Calculated properties

HSE06 hybrid DFT run on BiNa3S4 (space group I-43m) finished: theoretical smallest valence-to-conduction band gap at the same k-point = 2.006 eV
DFT (PBEsol) run on In2Ag2S3Se (space group C2) finished: bulk modulus B = 60 GPa
r2SCAN meta-GGA run on ZnPb3SeTe3 (space group Amm2) finished: formation energy = -0.48 eV/atom
DFT (PBEsol) run on SrLiSb (space group P-6m2) finished: electron effective mass m* = 0.61 m0